Calculated properties

At the GGA-PBE level, the (11-20) face of cesium vanadium bromide CsVBr3 [#194] (film thickness 7.5 Å) (remark: not the ground state) shows an ionisation energy of 2.98 eV.